First-principles data

Q: What does r2SCAN give for TaPt (Cmcm) ((010)-plane biaxial strain: +3%, cell clamped out of plane)?
A: The density of states within about 0.2 eV of the Fermi energy is 0.746 states/eV per atom, the ⟨v_F⟩ is 3.313 10⁵ m/s, the strain-induced change in total energy is 46.82 meV per atom and the mean in-plane stress σ_∥ (positive = tensile) is 13.99 GPa.

Q: What does vdW-DF-cx give for Mg6TeS5 (Pm)?
A: The directional harmonic mean hole mass ⟨1/m_h*⟩⁻¹ is 0.615 mₑ and the ΔE_mix vs. R3m MgS and R3m MgTe is 30.75 meV per atom.

Q: What does PET-OMat-S (machine-learned potential) give for Ti2GaP (Cmcm)?
A: The enthalpy of formation is -0.79 eV/atom.

Task: estimate the MACE-MPA-0 (machine-learned potential) result for Cu2IrAg (Pmmm) (remark: without LO-TO splitting).
Answer: ω_max(Γ) 197 cm⁻¹

Q: What does r2SCAN+D3(BJ)-ATM give for Fr2HfF6 (P-3m1)?
A: The average volume per atom is 20.3 Å3/atom.

Task: estimate the r2SCAN+D3(BJ) result for Sr2ScO3H (I4mm).
Answer: mean high-frequency relative permittivity 3.773, mean long-wavelength refractive index 1.942 and birefringence Δn (n_e − n_o) -0.014

Q: What does PBEsol give for KTlAg4Nb2S8 (Pm)?
A: The mean distance between the silver site and the 4 closest atoms is 2.502 angstrom.

Q: What does SevenNet-l3i5 (machine-learned potential) give for Mo2GeN (P63/mmc)?
A: The enthalpy of formation is -0.22 eV/atom.

Task: estimate the LDA result for Ge5SSe3Te (R3m).
Answer: electron band mass 0.13 mₑ

Q: What does r2SCAN give for Ag5Ge (C2/m)?
A: The enthalpy of formation is 0.09 eV/atom.

Q: What does SevenNet-l3i5 (machine-learned potential) give for Nb6C2ON3 (Cm) (under biaxial strain of -1.2% in the (001) plane)?
A: The strain-induced change in total energy is 4.084 meV per atom and the mean in-plane stress σ_∥ (positive = tensile) is -4.612 GPa.

Task: estimate the PBEsol+SOC result for Na2ZrAs2 (P-3m1).
Answer: density of states within about 0.2 eV of the Fermi energy 0.144 states/eV per atom

Q: What does MACE-MPA-0 (machine-learned potential) give for Pd5SiAs (P4/mmm)?
A: The isotropic shear modulus μ (Hill approximation) is 55.77 GPa, the Young's modulus (Voigt–Reuss–Hill average) is 149.8 GPa, the C11 is 205.4 GPa, the C12 is 124.8 GPa, the C13 is 139.8 GPa and the C33 is 221.4 GPa.

Q: What does HSE06 give for GaSc4N5 (I4/m)?
A: The calculated minimum direct band gap is 2.437 eV.

Task: estimate the LDA+SOC result for ZrAgZn (P-6m2).
Answer: ⟨v_F⟩ 4.027 10⁵ m/s

Task: estimate the r2SCAN result for Sc3InN4 (Pm-3m) (-1% uniaxial strain along [111]).
Answer: lattice constant a 4.544 angstrom, crystallographic density D_x 5.410 g/cc, mean distance to the closest neighbouring atom 2.272 angstrom, smallest first-neighbour distance of nitrogen 2.272 angstrom, distance from nitrogen to the furthest atom in its first coordination sphere 2.272 angstrom and average transverse strain 0.190 %